compound & symmetry & case & theory & remark & result \\
\hline
α-cristobalite SiO2(101) with 4.9 single silanols per nm² & - & band of the O-H stretch of OH bonded to Si (2 modes per cell) at the reacting site before the step O-H* + HfCp(NMe2)3 → O-Hf(C5H5)(NMe2)2* + HNMe2, 1.6 nm² cell & DFT (PBEsol) & not checked against measurements; rough, from few k-points & IIR per cell (in-plane, x + y) 790 km/mol \\
tungsten solute at the Σ3[11̄0](112) symmetrical tilt grain boundary in body-centered cubic molybdenum & - & segregation site: most compressed Mo, boundary area per solute atom = 0.73 nm² & r2SCAN meta-GGA & this method missed its lab check & segregation energy relative to a substitutional site in bulk Mo (negative = favorable segregation) 0.02 eV \\
amorphous Ga-Zn-O with Ga:Zn = 1:5 & - & O atom (bonded to 1 Ga and 3 Zn; 3.22 Å from the defect) at an O vacancy holding two H (charge +2; as one H on metal and a hydroxyl; the missing O was bonded to 4 Zn; nearest metals Zn at 2.1 Å, Zn at 2.2 Å, Zn at 2.3 Å, Zn at 2.8 Å and Zn at 3.7 Å) & r2SCAN meta-GGA & not checked against measurements; a learned potential made the glass; without the cell's charged background, about 0.2 eV higher per unit of positive charge; with the core hole its sign may differ & initial-state O 1s binding energy relative to the average for oxygen in the defect-free film -0.10 eV; initial-state contribution to the O 1s binding energy shift, referenced to the same atom with no defect present -0.49 eV \\
gas-phase oxidative addition of H₂ to Pt(PF₃)₃ to form PtH₂(PF₃)₃ & - & - & r²SCAN-D4//ωB97X-D3(BJ) & the same calculation in ωB97M-V missed its lab check on transition metals' reaction enthalpies; the path may end in a higher isomer of the product & ΔH_rxn at 298 K -20.7 kJ mol⁻¹ \\
hydroxylated bixbyite In₂O₃(111) (3.4 bridging OH nm⁻²) after exchange of 3.4 OH nm⁻² for Br & - & reaction OH(surface) + HBr(g) → Br(surface) + H2O(g), 1.78 nm² supercell & rev-vdW-DF2//r²SCAN+rVV10 & not checked against measurements & mean reaction energy between zero coverage and this coverage -0.79 eV; average reaction energy from 2.3 per nm² to this coverage -0.38 eV \\
zincblende GaAs & F4̄3m & Sn atom occupying an As lattice site, charge state -1 & r2SCAN meta-GGA & such values missed their lab check, which had only other elements; one k-point can split like atoms by about 0.3 eV & initial-state Ga 2p core-level shift (CLS) in binding energy vs. pristine bulk, mean over 4 atoms 2.5 Å from the defect centre -0.76 eV \\
the aqueous equilibrium [Si(C3H2O4)(OH)3]⁻ + C3H4O4 ⇌ [Si(C3H2O4)2(OH)(H2O)]⁻ + H2O & - & ligand, in any protonation state: malonate & ωB97M-V/C-PCM//B3LYP-D4 with no outer waters & not checked against measurements, and ωB97M-V/SMD's mean absolute error on binding constants is 8.1 log units & log10 equilibrium constant (25 °C) -0.7 \\
gaseous Ge(NHMe)(NEtMe) & - & name: (ethylmethylamido)(methylamido)germanium & ωB97M-V//ωB97X-D3(BJ) & not checked against measurements & vertical ionization potential 7.93 eV; IP_ad 7.45 eV \\